AuPd [R-3m] was studied in GGA-PBEsol (remark: without LO-TO splitting), where its highest zone-center phonon frequency equals 200 cm⁻¹.
Within GGA-PBEsol, Si2C3 [I-4m2] (remark: without LO-TO splitting) is found to have a highest zone-center phonon frequency of 1011 cm⁻¹.
Ag3Cu3Sn2 [Pm] was studied in MACE-MPA-0 (machine-learned potential) (remark: without LO-TO splitting), where its highest zone-center phonon frequency equals 158 cm⁻¹.
ordered CsI0.5Br0.5 [Fm-3m] was studied in GGA-PBEsol (remark: without LO-TO splitting), where its highest zone-center phonon frequency equals 70 cm⁻¹.